Calculated properties

CdI2-type ZrSe2 by r²SCAN+D4 => work function difference ΔΦ between the two faces of a free-standing layer 0.00 eV
2H-WSe2 by vdW-DF-cx => work function difference ΔΦ between the two faces of a free-standing layer 0.00 eV